Calculated properties

clean Si(001)-(2×1) apart from the reaction site, reaction Cl* + H* → HCl(g) (recombinative desorption) at the two atoms of one dimer (Ge-Cl and Ge-H), 2.36 nm² slab cell by transition-state theory on r²SCAN+rVV10 (remark: this method missed its lab check on barriers; the products lie above the transition state) → log10 of the rate constant in s⁻¹ at 400 °C 1.1, log10 of the rate constant in s⁻¹ at 600 °C 3.9, log10 of the rate constant in s⁻¹ at 800 °C 5.6, log10 of the rate constant in s⁻¹ at 1000 °C 6.8
(2×1)-reconstructed Si(001) slab with the remaining surface sites capped by Cl atoms, reaction Si3H8(g) → Si2H5* + SiH3* (dissociative adsorption) at the two atoms of one dimer (bare Si and bare Si), periodic cell with a 2.36 nm² cross section by transition-state theory on HSE06-D3(BJ)//r²SCAN+rVV10 with a ωB97M-V cluster correction (remark: r2SCAN+rVV10 missed its lab check on barriers) → lg(k/s⁻¹) for passage over the barrier from the adsorbed state at 800 °C 9.8, lg(k/s⁻¹) for passage over the barrier from the adsorbed state at 1000 °C 10.1
α-cristobalite SiO2(101) with 4.9 Q3 silanols (single Si-OH) per nm², reaction O-Ta(NMe2)4* + H → O-Ta(NMe2)3* + HNMe2 (ligand's removal by a hydrogen atom; following O-H* + Ta(NMe2)5 → O-Ta(NMe2)4* + HNMe2; the grafted Ta is bonded to one O of the surface), 1.63 nm² slab cell by transition-state theory on HSE06-D3(BJ)//r²SCAN+rVV10 (remark: not checked against measurements; an electron probably moves on adsorption; the surface has already gained unpaired spins) → common logarithm of the rate constant in s⁻¹ for the adsorbed reactant to cross the barrier at 100 °C 9.5, common logarithm of the rate constant in s⁻¹ for the adsorbed reactant to cross the barrier at 200 °C 10.3, common logarithm of the rate constant in s⁻¹ for the adsorbed reactant to cross the barrier at 300 °C 10.8, common logarithm of the rate constant in s⁻¹ for the adsorbed reactant to cross the barrier at 400 °C 11.2